Computed values

We ran r²SCAN on Tl₂U₃O₈(TeO₃)₂ (No. 2) and found that its effective mass of electrons at an angle of 2° to the crystallographic a axis is 15 m_0.

When Ba₃Pd₂Ag₇ (No. 166) is calculated with r²SCAN, the volume-specific absorption cross-section σ_abs/V of a small sphere in H₂O (400–700 nm) is 28 μm²/μm³ and the volume-specific absorption cross-section σ_abs/V of a small sphere in H₂O (700–1350 nm) is 6.5 μm²/μm³.

When Cu₂VO₃(PO₄) (No. 8) is calculated with r2SCAN+U, the E_above_hull is 12 meV per atom and the density is 4.06 g/cc.

When C₃H₈MgN₂O₆ (No. 19) is calculated with r2SCAN+rVV10, the effective mass of electrons is 5.90 m_0.